Relaxed structures from a DFT study of these cases:
- tetrakis(dimethylamido)hafnium adsorbed on a full inhibitor layer of 1-hexene (bound by BuCHCH2 → C6H11* + ½ H2; 3.4 per nm²) on bare W(110)
- the reaction Hf(NMe2)4 → C8H23HfN4* + H* (by C-H scission; Hf(NMe2)4 = tetrakis(dimethylamido)hafnium) at a full inhibitor layer of 1-hexene (bound by BuCHCH2 → C6H11* + ½ H2; 3.4 per nm²) on bare W(110)
- the reaction Hf(NMe2)4 → Hf(NMe2)3* + NMe2* (Hf(NMe2)4 = tetrakis(dimethylamido)hafnium) at a full inhibitor layer of 1-hexene (bound by BuCHCH2 → C6H11* + ½ H2; 3.4 per nm²) on bare W(110)
- tetrakis(dimethylamido)hafnium adsorbed on a full inhibitor layer of 1-hexene (bound by BuCHCH2 → C6H11* + ½ H2; 3.4 per nm²), less one molecule per cell, on bare W(110)
- the reaction Hf(NMe2)4 → C8H23HfN4* + H* (by C-H scission; Hf(NMe2)4 = tetrakis(dimethylamido)hafnium) at a full inhibitor layer of 1-hexene (bound by BuCHCH2 → C6H11* + ½ H2; 3.4 per nm²), less one molecule per cell, on bare W(110)
- the reaction Hf(NMe2)4 → Hf(NMe2)3* + NMe2* (Hf(NMe2)4 = tetrakis(dimethylamido)hafnium) at a full inhibitor layer of 1-hexene (bound by BuCHCH2 → C6H11* + ½ H2; 3.4 per nm²), less one molecule per cell, on bare W(110)

They can include metastable forms and reference structures, such as a clean host or a free molecule. Learned potentials proposed many of the starting structures, and made any amorphous part.

A slab (C32H68HfN4W84), relaxed in r2SCAN+rVV10 with the first 42 atoms held:
189
Lattice="12.9382 0 0 -5.9863 11.47 0 0 0 30" pbc="T T F"
W 3.862 0.273 6
W 11.586 0.819 6
W 6.373 1.365 6
W 1.159 1.912 6
W 8.883 2.458 6
W 3.669 3.004 6
W -1.545 3.55 6
W 6.179 4.096 6
W 0.965 4.643 6
W 8.69 5.189 6
W 3.476 5.735 6
W -1.738 6.281 6
W 5.986 6.827 6
W 0.772 7.374 6
W 8.497 7.92 6
W 3.283 8.466 6
W -1.931 9.012 6
W 5.793 9.558 6
W 0.579 10.104 6
W -4.635 10.651 6
W 3.09 11.197 6
W 0 0 8.235
W 7.724 0.546 8.235
W 2.51 1.092 8.235
W 10.235 1.639 8.235
W 5.021 2.185 8.235
W -0.193 2.731 8.235
W 7.531 3.277 8.235
W 2.317 3.823 8.235
W 10.042 4.37 8.235
W 4.828 4.916 8.235
W -0.386 5.462 8.235
W 7.338 6.008 8.235
W 2.124 6.554 8.235
W -3.09 7.101 8.235
W 4.635 7.647 8.235
W -0.579 8.193 8.235
W 7.145 8.739 8.235
W 1.931 9.285 8.235
W -3.283 9.832 8.235
W 4.441 10.378 8.235
W -0.772 10.924 8.235
W 3.871 0.281 10.483
W 11.582 0.807 10.488
W 6.37 1.363 10.458
W 1.16 1.914 10.474
W 8.879 2.46 10.477
W 3.663 2.997 10.469
W -1.543 3.554 10.478
W 6.185 4.086 10.485
W 0.978 4.659 10.46
W 8.692 5.189 10.481
W 3.479 5.726 10.457
W -1.736 6.283 10.453
W 5.989 6.843 10.487
W 0.76 7.362 10.476
W 8.493 7.908 10.471
W 3.287 8.457 10.5
W -1.933 9.008 10.462
W 5.792 9.565 10.467
W 0.573 10.103 10.476
W -4.65 10.645 10.486
W 3.089 11.206 10.473
W 7.745 0.555 12.626
W -0.157 2.751 12.616
W 2.341 3.787 12.635
W 10.037 4.373 12.635
W 4.817 4.928 12.61
W -3.119 7.093 12.627
W 1.917 9.304 12.61
W -3.279 9.813 12.6
W 0.004 0.03 12.688
W 2.508 1.016 12.667
W 10.293 1.696 12.67
W 5.041 2.191 12.725
W 7.557 3.281 12.664
W -0.391 5.424 12.709
W 7.278 5.951 12.694
W 4.621 7.621 12.658
W -0.535 8.176 12.661
W 7.144 8.725 12.73
W 4.419 10.387 12.736
W -0.8 10.883 12.669
W 2.116 6.583 12.768
C 3.987 3.604 14.346
C -4.037 8.498 14.314
C 2.665 10.665 14.348
C 0.404 6.675 14.512
H 8.105 0.187 14.599
C 10.872 0.313 14.557
C 4.137 1.119 14.565
H 2.868 3.617 14.632
C 6.701 7.4 14.625
H -3.504 7.522 14.608
H -1.049 10.479 14.649
H 0.194 0.324 14.748
H 2.999 1.071 14.687
H 10.289 1.304 14.656
H 7.284 6.419 14.732
H -0.19 7.624 14.719
H -3.437 9.354 14.72
H 4.449 4.526 14.775
H 2.058 9.852 14.81
C 4.691 2.423 14.871
C -0.325 5.427 14.897
C 1.843 6.823 14.906
H 4.567 7.865 14.941
C 7.541 8.552 14.865
C 4.036 10.649 14.875
H 7.599 2.912 15.219
C 12.169 0.43 15.342
H -0.722 2.572 15.328
H 0.39 4.698 15.288
C -1.204 11.419 15.279
H 5.078 6.264 15.446
C 5.404 7.303 15.422
H 2.073 7.786 15.361
H 2.196 6.009 15.545
H -2.174 6.343 15.472
H 5.781 0.245 15.616
H 5.448 2.542 15.642
H 7.312 9.291 15.621
H 4.296 9.969 15.68
H -2.082 4.636 15.827
C -1.495 5.565 15.84
H 9.097 3.514 15.924
C -0.627 1.762 16.069
H 1.528 1.839 16.117
C 8.234 2.866 16.134
H 6.243 11.072 16.059
H 8.588 1.836 16.228
H -1.831 8.741 16.16
H -3.077 10.857 16.19
H 6.336 4.745 16.357
C -2.015 10.88 16.462
C 0.69 1.889 16.817
H 11.46 1.879 16.752
C 5.499 7.805 16.868
H 5.697 8.88 16.89
C -1.566 9.494 16.907
H 7.869 5.338 17.011
H -0.482 9.443 17.037
C 7.041 4.636 17.198
H 3.368 8.008 17.235
H 2.136 10.589 17.181
H 4.071 0.132 17.278
H 0.756 2.842 17.346
N 7.509 3.272 17.31
C -1.096 5.887 17.279
H -0.496 6.804 17.291
H 6.368 7.329 17.335
H 0.813 1.086 17.55
H -0.445 5.091 17.661
H 4.023 6.435 17.677
C 4.239 7.507 17.667
H -2.965 6.842 17.819
H 0.584 11.193 17.786
H -2.03 9.206 17.852
H 3.352 2.056 18.048
H 4.445 3.439 17.974
H 6.534 4.955 18.115
C 1.586 10.869 18.095
H 10.033 5.122 18.19
C -2.313 6.041 18.18
H 4.22 11.293 18.393
C 4.06 2.659 18.636
H 4.335 7.842 18.702
H 1.462 9.955 18.698
N 8.239 0.456 18.827
Hf 7.148 2.168 18.986
N 5.142 1.861 19.169
H -2.033 6.273 19.21
C 9.563 0.074 19.253
H 3.482 3.145 19.437
H 3.992 0.113 19.537
H 10.042 0.886 19.805
H 9.66 3.378 19.82
H 3.557 10.66 19.908
C 4.674 0.809 20.048
H 5.516 0.217 20.428
N 7.708 3.266 20.601
C 9.08 3.721 20.685
H 9.149 4.819 20.701
H 4.136 1.212 20.92
H 9.582 3.343 21.589
H 5.884 3.381 21.619
C 6.908 3.75 21.702
H 6.868 4.85 21.725
H 7.31 3.423 22.672

A slab (C32H68HfN4W84), relaxed in r2SCAN+rVV10 with the first 42 atoms held:
189
Lattice="12.9382 0 0 -5.9863 11.47 0 0 0 30" pbc="T T F"
W 3.862 0.273 6
W 11.586 0.819 6
W 6.373 1.365 6
W 1.159 1.912 6
W 8.883 2.458 6
W 3.669 3.004 6
W -1.545 3.55 6
W 6.179 4.096 6
W 0.965 4.643 6
W 8.69 5.189 6
W 3.476 5.735 6
W -1.738 6.281 6
W 5.986 6.827 6
W 0.772 7.374 6
W 8.497 7.92 6
W 3.283 8.466 6
W -1.931 9.012 6
W 5.793 9.558 6
W 0.579 10.104 6
W -4.635 10.651 6
W 3.09 11.197 6
W 0 0 8.235
W 7.724 0.546 8.235
W 2.51 1.092 8.235
W 10.235 1.639 8.235
W 5.021 2.185 8.235
W -0.193 2.731 8.235
W 7.531 3.277 8.235
W 2.317 3.823 8.235
W 10.042 4.37 8.235
W 4.828 4.916 8.235
W -0.386 5.462 8.235
W 7.338 6.008 8.235
W 2.124 6.554 8.235
W -3.09 7.101 8.235
W 4.635 7.647 8.235
W -0.579 8.193 8.235
W 7.145 8.739 8.235
W 1.931 9.285 8.235
W -3.283 9.832 8.235
W 4.441 10.378 8.235
W -0.772 10.924 8.235
W 3.872 0.28 10.485
W 11.581 0.807 10.488
W 6.37 1.362 10.459
W 1.16 1.914 10.473
W 8.878 2.46 10.477
W 3.663 2.996 10.468
W -1.543 3.554 10.478
W 6.185 4.086 10.484
W 0.977 4.66 10.459
W 8.691 5.188 10.481
W 3.478 5.727 10.456
W -1.736 6.283 10.454
W 5.989 6.843 10.486
W 0.76 7.362 10.478
W 8.493 7.908 10.471
W 3.287 8.457 10.5
W -1.933 9.008 10.464
W 5.793 9.564 10.467
W 0.574 10.103 10.479
W -4.65 10.644 10.487
W 3.089 11.207 10.473
W 7.747 0.555 12.631
W -0.158 2.753 12.613
W 2.338 3.791 12.632
W 10.035 4.371 12.637
W 4.817 4.929 12.607
W -3.118 7.092 12.626
W 1.918 9.304 12.611
W -3.279 9.812 12.603
W 0.003 0.03 12.689
W 2.505 1.016 12.668
W 10.293 1.695 12.67
W 5.041 2.192 12.725
W 7.556 3.279 12.662
W -0.393 5.425 12.71
W 7.279 5.949 12.693
W 4.623 7.619 12.658
W -0.535 8.179 12.663
W 7.146 8.723 12.731
W 4.42 10.384 12.731
W -0.801 10.883 12.671
W 2.115 6.584 12.769
C 3.981 3.613 14.34
C -4.032 8.491 14.318
C 2.675 10.656 14.355
C 0.4 6.675 14.518
H 8.121 0.178 14.608
C 10.885 0.305 14.551
C 4.119 1.133 14.56
H 2.861 3.628 14.625
C 6.706 7.391 14.623
H -3.503 7.513 14.608
H 0.209 0.346 14.744
H 2.977 1.102 14.676
H 10.299 1.295 14.654
H 7.294 6.412 14.727
H -0.191 7.625 14.724
H -3.427 9.339 14.73
H -1.079 10.496 14.689
H 4.442 4.536 14.767
H 2.071 9.844 14.821
C 4.68 2.433 14.869
C -0.334 5.43 14.899
C 1.84 6.819 14.909
H 4.568 7.839 14.945
C 7.545 8.543 14.865
C 4.052 10.639 14.869
C 12.181 0.426 15.337
H 7.64 2.78 15.258
H 0.378 4.696 15.288
C -1.252 11.436 15.306
H -0.738 2.569 15.354
H 5.095 6.244 15.449
C 5.412 7.286 15.424
H 2.075 7.78 15.363
H 2.193 6.003 15.546
H -2.166 6.37 15.492
H 5.431 2.548 15.646
H 7.312 9.28 15.623
H 5.721 0.265 15.675
H 4.324 9.951 15.663
H -2.114 4.65 15.798
C -1.507 5.566 15.839
H 9.106 3.393 16.023
H 6.265 11.059 16.042
C -0.636 1.75 16.084
H -3.153 10.835 16.11
H 1.518 1.863 16.156
C 8.226 2.758 16.204
H 8.573 1.729 16.337
H 6.352 4.688 16.31
H -1.646 8.833 16.31
C -2.12 10.942 16.464
H 11.443 1.845 16.762
C 0.67 1.885 16.846
C 5.51 7.785 16.87
H 5.694 8.864 16.894
H 7.877 5.248 17.006
C -1.631 9.631 17.06
H 3.856 0.261 17.222
C 7.024 4.574 17.177
N 7.451 3.2 17.333
C -1.109 5.835 17.29
H -0.508 6.751 17.337
H 6.39 7.32 17.329
H 3.38 7.957 17.252
H 1.226 11.329 17.314
H 0.715 2.828 17.396
H -0.605 9.72 17.425
H 2.917 10.844 17.485
H 0.802 1.071 17.565
H -0.459 5.025 17.642
H 4.06 6.391 17.681
C 4.26 7.466 17.676
H -2.972 6.776 17.877
H -2.256 9.314 17.897
H 3.262 2.21 17.955
H 4.469 3.494 18.007
C 1.972 10.972 18.038
H 6.493 4.925 18.069
H 10.014 5.039 18.164
C -2.326 5.954 18.198
H 1.645 9.974 18.372
C 3.992 2.713 18.607
H 4.36 7.796 18.712
Hf 6.985 2.131 19.014
N 8.093 0.429 19.142
N 4.978 1.79 19.134
H -2.047 6.133 19.239
H 3.625 0.169 19.362
H 3.422 3.204 19.412
H 4.07 11.313 19.664
C 4.367 0.748 19.933
H 9.363 3.417 19.918
C 3.073 11.446 20.114
H 5.125 0.047 20.296
N 7.384 3.289 20.627
H 2.786 10.477 20.551
C 8.735 3.807 20.728
H 8.763 4.905 20.66
H 3.843 1.163 20.808
H 9.149 0.697 20.928
H 5.52 3.382 21.569
H 9.211 3.52 21.677
C 6.529 3.784 21.68
H 6.461 4.883 21.667
H 6.902 3.497 22.674

A slab (C32H68HfN4W84), relaxed in r2SCAN+rVV10 with the first 42 atoms held:
189
Lattice="12.9382 0 0 -5.9863 11.47 0 0 0 30" pbc="T T F"
W 3.862 0.273 6
W 11.586 0.819 6
W 6.373 1.365 6
W 1.159 1.912 6
W 8.883 2.458 6
W 3.669 3.004 6
W -1.545 3.55 6
W 6.179 4.096 6
W 0.965 4.643 6
W 8.69 5.189 6
W 3.476 5.735 6
W -1.738 6.281 6
W 5.986 6.827 6
W 0.772 7.374 6
W 8.497 7.92 6
W 3.283 8.466 6
W -1.931 9.012 6
W 5.793 9.558 6
W 0.579 10.104 6
W -4.635 10.651 6
W 3.09 11.197 6
W 0 0 8.235
W 7.724 0.546 8.235
W 2.51 1.092 8.235
W 10.235 1.639 8.235
W 5.021 2.185 8.235
W -0.193 2.731 8.235
W 7.531 3.277 8.235
W 2.317 3.823 8.235
W 10.042 4.37 8.235
W 4.828 4.916 8.235
W -0.386 5.462 8.235
W 7.338 6.008 8.235
W 2.124 6.554 8.235
W -3.09 7.101 8.235
W 4.635 7.647 8.235
W -0.579 8.193 8.235
W 7.145 8.739 8.235
W 1.931 9.285 8.235
W -3.283 9.832 8.235
W 4.441 10.378 8.235
W -0.772 10.924 8.235
W -1.735 6.286 10.45
W 3.875 0.279 10.48
W 11.585 0.805 10.483
W 6.386 1.38 10.483
W 1.157 1.916 10.47
W 8.877 2.451 10.479
W 3.666 2.999 10.461
W -1.547 3.555 10.476
W 6.179 4.081 10.482
W 0.976 4.663 10.458
W 8.681 5.168 10.493
W 3.473 5.73 10.458
W 5.99 6.838 10.479
W 0.758 7.364 10.479
W 8.496 7.907 10.461
W 3.287 8.455 10.496
W -1.929 9.009 10.465
W 5.794 9.563 10.463
W 0.574 10.107 10.478
W -4.645 10.644 10.481
W 3.088 11.207 10.474
W -0.154 2.761 12.609
W 2.335 3.79 12.623
W 10.049 4.392 12.62
W 4.811 4.92 12.59
W -3.117 7.094 12.615
W 1.929 9.297 12.607
W -3.279 9.809 12.599
W 0.004 0.027 12.694
W 7.74 0.546 12.657
W 2.5 1.006 12.653
W 10.323 1.701 12.652
W 5.029 2.199 12.722
W -0.389 5.435 12.716
W 7.277 5.97 12.651
W 4.635 7.612 12.673
W -0.53 8.185 12.664
W 7.155 8.743 12.72
W 4.433 10.367 12.723
W -0.797 10.889 12.675
W 2.117 6.586 12.779
W 7.524 3.306 12.892
H 8.609 1.875 13.675
C 3.959 3.594 14.328
C -4.044 8.472 14.319
C 2.713 10.641 14.342
C 10.989 0.266 14.505
C 4.093 1.099 14.521
C 0.398 6.671 14.541
H 8.089 0.103 14.642
H 2.948 1.046 14.636
H 10.508 1.294 14.607
H 2.837 3.618 14.607
C 6.65 7.424 14.551
H -3.539 7.477 14.59
H 0.331 0.24 14.707
H 7.166 6.412 14.684
H 4.429 7.134 14.699
H -0.162 7.64 14.739
H -1.087 10.468 14.69
C 4.635 2.399 14.846
H 4.418 4.513 14.766
C 7.529 8.538 14.849
H -3.427 9.299 14.751
H 2.153 9.783 14.786
C 4.1 10.643 14.847
C -0.385 5.454 14.908
C 1.842 6.763 14.928
C 7.487 3.711 15.213
C 12.294 0.345 15.292
H 6.473 4.094 15.332
H 0.279 4.697 15.335
C 5.334 7.453 15.3
C -1.26 11.424 15.286
H -0.586 2.492 15.362
H 8.16 4.558 15.418
H -2.118 6.568 15.444
H 2.117 7.702 15.409
H 9.691 2.478 15.541
H 2.162 5.915 15.54
H 5.715 0.269 15.641
H 5.404 2.482 15.602
H -2.322 4.842 15.628
H 5.155 8.475 15.623
H 7.294 9.243 15.638
H 4.346 9.999 15.683
C -1.604 5.66 15.779
H 6.355 10.964 15.98
C -0.485 1.651 16.067
H 1.678 1.755 16.124
H -3.115 10.709 16.116
N 7.721 2.691 16.231
H 5.455 5.511 16.173
C 9.146 2.575 16.488
C 5.3 6.534 16.518
H -1.377 8.921 16.55
C -2.108 10.961 16.469
H 11.619 1.742 16.768
C 0.832 1.753 16.816
H 2.624 10.994 16.84
H 9.564 3.46 16.993
H 4.301 6.571 16.966
H 3.765 0.352 17.133
H 9.389 1.689 17.093
H 7.367 6.784 17.136
C -1.482 9.791 17.208
C -1.306 5.796 17.273
H 0.879 2.674 17.4
H 3.643 3.531 17.388
H -0.527 6.556 17.414
H 0.964 0.912 17.504
H 5.287 4.157 17.526
C 6.362 6.886 17.55
H -0.888 4.854 17.648
H -0.488 10.062 17.572
H -2.967 7.117 17.706
H 1.815 9.674 17.694
C 2.34 10.635 17.828
H 6.246 7.917 17.898
Hf 6.965 2.052 18.047
H 9.605 5.413 17.967
C 4.505 3.613 18.069
C -2.551 6.172 18.068
H -2.087 9.488 18.065
H 6.295 6.231 18.42
H 3.263 10.418 18.392
N 7.511 0.145 18.497
N 5.002 2.325 18.492
H 3.076 1.529 18.841
H 4.206 4.246 18.92
H -2.336 6.288 19.133
C 4.057 1.626 19.331
H 9.714 2.017 19.366
N 7.932 3.133 19.498
H 4.413 0.62 19.562
H 9.951 3.717 19.812
C 9.285 2.848 19.932
H 0.569 10.308 19.872
C 1.199 11.21 19.852
H 6.316 4.376 20.008
H 7.909 5.127 20.213
H 3.889 2.158 20.279
C 7.349 4.182 20.305
H 6.645 0.536 20.377
H 2.106 10.996 20.436
H 9.311 2.566 20.997
H 7.341 3.916 21.374

A slab (C32H68HfN4W84), relaxed in r2SCAN+rVV10 with the first 42 atoms held:
189
Lattice="12.9382 0 0 -5.9863 11.47 0 0 0 30" pbc="T T F"
W 3.862 0.273 6
W 11.586 0.819 6
W 6.373 1.365 6
W 1.159 1.912 6
W 8.883 2.458 6
W 3.669 3.004 6
W -1.545 3.55 6
W 6.179 4.096 6
W 0.965 4.643 6
W 8.69 5.189 6
W 3.476 5.735 6
W -1.738 6.281 6
W 5.986 6.827 6
W 0.772 7.374 6
W 8.497 7.92 6
W 3.283 8.466 6
W -1.931 9.012 6
W 5.793 9.558 6
W 0.579 10.104 6
W -4.635 10.651 6
W 3.09 11.197 6
W 0 0 8.235
W 7.724 0.546 8.235
W 2.51 1.092 8.235
W 10.235 1.639 8.235
W 5.021 2.185 8.235
W -0.193 2.731 8.235
W 7.531 3.277 8.235
W 2.317 3.823 8.235
W 10.042 4.37 8.235
W 4.828 4.916 8.235
W -0.386 5.462 8.235
W 7.338 6.008 8.235
W 2.124 6.554 8.235
W -3.09 7.101 8.235
W 4.635 7.647 8.235
W -0.579 8.193 8.235
W 7.145 8.739 8.235
W 1.931 9.285 8.235
W -3.283 9.832 8.235
W 4.441 10.378 8.235
W -0.772 10.924 8.235
W -1.734 6.286 10.445
W 3.873 0.279 10.484
W 11.583 0.8 10.484
W 6.383 1.381 10.479
W 1.156 1.912 10.47
W 8.882 2.45 10.477
W 3.662 2.996 10.462
W -1.542 3.556 10.473
W 6.18 4.076 10.481
W 0.976 4.664 10.454
W 8.684 5.168 10.489
W 3.473 5.729 10.454
W 5.987 6.836 10.478
W 0.756 7.366 10.476
W 8.494 7.906 10.46
W 3.285 8.457 10.5
W -1.932 9.007 10.468
W 5.789 9.561 10.467
W 0.573 10.11 10.482
W -4.648 10.641 10.483
W 3.09 11.209 10.476
W 7.74 0.555 12.642
W -0.154 2.757 12.604
W 2.334 3.787 12.621
W 10.061 4.388 12.614
W 4.809 4.92 12.584
W 7.269 5.962 12.64
W -3.122 7.081 12.617
W 1.91 9.296 12.614
W -3.283 9.808 12.601
W -0.005 0.026 12.694
W 2.494 1.008 12.659
W 10.302 1.672 12.666
W 5.035 2.195 12.724
W -0.383 5.429 12.713
W 4.635 7.61 12.673
W -0.534 8.184 12.661
W 7.148 8.731 12.724
W 4.414 10.376 12.735
W -0.812 10.886 12.682
W 2.118 6.59 12.762
W 7.526 3.297 12.898
H 9.36 3.022 13.73
C 3.971 3.604 14.324
C -4.043 8.453 14.307
C 2.661 10.669 14.346
C 10.926 0.251 14.532
C 4.078 1.119 14.541
C 0.438 6.64 14.542
H 8.085 0.186 14.602
H 2.93 1.126 14.643
H 10.417 1.271 14.615
H 2.854 3.623 14.615
C 6.657 7.397 14.569
H -3.514 7.467 14.588
H 0.254 0.321 14.725
H 7.191 6.397 14.677
H -3.437 9.294 14.723
H -1.096 10.494 14.709
C 4.655 2.411 14.84
H 4.43 4.526 14.757
H 4.457 7.077 14.753
H -0.131 7.597 14.752
H 2.058 9.851 14.809
C -0.331 5.414 14.909
C 1.886 6.76 14.905
C 7.537 8.513 14.852
C 4.032 10.641 14.876
C 7.453 3.818 15.181
C 12.222 0.341 15.32
H 6.5 4.338 15.269
H 0.35 4.649 15.293
H 8.238 4.582 15.306
C 5.356 7.407 15.348
C -1.343 11.419 15.325
H 2.145 7.698 15.398
H -0.788 2.477 15.478
H 2.242 5.912 15.497
H 5.458 2.496 15.564
H -2.31 4.865 15.581
H -1.964 6.575 15.648
H 7.306 9.226 15.635
H 5.17 8.436 15.653
H 4.26 9.977 15.703
H 5.588 0.246 15.793
C -1.522 5.589 15.831
H 9.075 1.532 15.867
H -3.321 10.85 15.946
H 6.32 10.933 15.97
C -0.626 1.619 16.148
H -1.822 8.799 16.132
H 1.52 1.846 16.163
N 7.542 2.928 16.328
H 5.33 5.463 16.332
H 9.648 3.12 16.424
C -2.317 10.893 16.386
C 8.857 2.364 16.542
C 5.339 6.522 16.603
H 11.479 1.623 16.86
C 0.696 1.769 16.877
C -1.924 9.534 16.936
H 7.469 6.57 17.028
H 4.397 6.707 17.13
H 3.617 0.157 17.196
H 3.729 2.307 17.188
H 1.982 11.364 17.201
C -1.188 5.447 17.321
H 0.906 6.036 17.332
H 0.895 0.914 17.53
H 0.707 2.67 17.492
H 3.047 3.912 17.451
H -0.961 4.395 17.533
C 6.52 6.788 17.526
H -0.965 9.585 17.451
H 8.962 1.966 17.569
H -0.213 7.371 17.565
H -2.665 9.155 17.645
C -0.036 6.319 17.803
H 6.547 7.833 17.849
H 0.907 10.117 17.829
C 3.573 3.077 17.945
H -2.086 5.685 17.899
Hf 6.634 2.619 18.122
C 1.436 11.046 18.092
H 8.922 4.652 18.19
H 6.462 6.158 18.415
N 6.518 0.61 18.549
N 4.824 3.501 18.533
H 2.886 2.668 18.703
H 0.09 6.237 18.885
H 2.177 10.775 18.862
H 4.081 5.387 19.149
C 8.892 4.406 19.254
H -0.878 10.75 19.415
N 7.814 3.487 19.529
H 9.875 3.992 19.532
C 4.572 4.491 19.561
C 5.724 0.154 19.675
H 8.772 5.351 19.808
H 5.044 0.944 20.011
H 5.503 4.801 20.038
H 3.903 4.095 20.342
H 0.365 11.331 20.532
C 7.727 3.145 20.931
H 6.905 2.446 21.113
H 8.651 2.674 21.3
H 7.545 4.035 21.553

A slab (C24H44W84), relaxed in r2SCAN+rVV10 with the first 42 atoms held:
152
Lattice="12.9382 0 0 -5.9863 11.47 0 0 0 27.5" pbc="T T F"
W 3.862 0.273 6
W 11.586 0.819 6
W 6.373 1.365 6
W 1.159 1.912 6
W 8.883 2.458 6
W 3.669 3.004 6
W -1.545 3.55 6
W 6.179 4.096 6
W 0.965 4.643 6
W 8.69 5.189 6
W 3.476 5.735 6
W -1.738 6.281 6
W 5.986 6.827 6
W 0.772 7.374 6
W 8.497 7.92 6
W 3.283 8.466 6
W -1.931 9.012 6
W 5.793 9.558 6
W 0.579 10.104 6
W -4.635 10.651 6
W 3.09 11.197 6
W 0 0 8.235
W 7.724 0.546 8.235
W 2.51 1.092 8.235
W 10.235 1.639 8.235
W 5.021 2.185 8.235
W -0.193 2.731 8.235
W 7.531 3.277 8.235
W 2.317 3.823 8.235
W 10.042 4.37 8.235
W 4.828 4.916 8.235
W -0.386 5.462 8.235
W 7.338 6.008 8.235
W 2.124 6.554 8.235
W -3.09 7.101 8.235
W 4.635 7.647 8.235
W -0.579 8.193 8.235
W 7.145 8.739 8.235
W 1.931 9.285 8.235
W -3.283 9.832 8.235
W 4.441 10.378 8.235
W -0.772 10.924 8.235
W 3.872 0.28 10.486
W 11.581 0.806 10.49
W 6.371 1.36 10.455
W 1.158 1.913 10.474
W 8.879 2.459 10.478
W 3.663 2.996 10.464
W -1.543 3.555 10.479
W 6.186 4.086 10.477
W 0.977 4.662 10.458
W 8.694 5.188 10.477
W 3.476 5.729 10.456
W -1.736 6.282 10.454
W 5.989 6.844 10.483
W 0.759 7.365 10.478
W 8.493 7.908 10.471
W 3.286 8.457 10.503
W -1.933 9.008 10.466
W 5.791 9.563 10.471
W 0.574 10.106 10.481
W -4.649 10.645 10.487
W 3.09 11.205 10.476
W 7.746 0.56 12.636
W -0.16 2.754 12.614
W 7.554 3.28 12.647
W 2.336 3.789 12.625
W 10.033 4.372 12.644
W 4.817 4.925 12.592
W -3.116 7.095 12.624
W 1.917 9.302 12.617
W -3.278 9.814 12.608
W 0.004 0.033 12.693
W 2.507 1.016 12.669
W 10.292 1.697 12.677
W 5.043 2.193 12.719
W -0.393 5.427 12.706
W 7.288 5.944 12.683
W 4.635 7.608 12.675
W -0.535 8.182 12.663
W 7.148 8.73 12.729
W 4.418 10.383 12.736
W -0.801 10.883 12.671
W 2.114 6.584 12.771
C 3.979 3.63 14.321
C -4.03 8.479 14.327
C 2.674 10.665 14.353
H 8.124 0.191 14.612
C 10.887 0.305 14.553
C 4.127 1.156 14.565
H 2.86 3.639 14.611
C 0.399 6.635 14.554
C 6.696 7.385 14.573
H -3.498 7.498 14.606
H 0.218 0.315 14.735
H 2.985 1.129 14.676
H 10.308 1.297 14.667
H 4.434 4.563 14.736
H 7.273 6.391 14.678
H -3.427 9.323 14.748
H -1.095 10.523 14.725
H 4.507 7.019 14.775
H -0.168 7.593 14.76
H 2.069 9.849 14.814
C 4.685 2.461 14.859
C -0.367 5.402 14.9
C 1.848 6.744 14.919
C 7.544 8.522 14.862
C 4.049 10.641 14.87
C 4.734 0 15.331
C 12.191 0.407 15.33
H 0.318 4.643 15.288
H -0.69 2.547 15.353
C 5.412 7.304 15.38
H 2.117 7.682 15.403
H -2.367 4.8 15.469
H 2.193 5.896 15.517
H 5.451 2.591 15.617
H -2.041 6.513 15.642
H 7.291 9.229 15.645
H 5.725 0.29 15.692
H 4.305 9.969 15.682
C -1.596 5.521 15.785
H 5.205 8.286 15.808
H 6.27 11.035 16.029
C -0.6 1.725 16.08
H 1.556 1.798 16.15
H 5.755 5.296 16.082
H -3.149 10.856 16.138
H -1.59 8.915 16.414
C 5.496 6.271 16.51
C -2.125 11.007 16.499
C 0.71 1.832 16.841
H 11.483 1.832 16.759
H 4.509 6.167 16.972
H 7.532 6.716 17.123
C -1.602 9.733 17.141
H 3.809 0.353 17.228
C -1.32 5.293 17.275
H 0.775 2.771 17.395
H -1.018 4.251 17.42
H 0.709 6.059 17.371
H -0.579 9.863 17.504
H 0.825 1.011 17.555
C 6.533 6.649 17.56
H -0.524 7.263 17.724
H -2.26 5.415 17.826
C -0.255 6.212 17.859
H 6.301 7.618 18.01
H -2.221 9.42 17.984
H 6.568 5.907 18.359
H -0.123 6.035 18.928
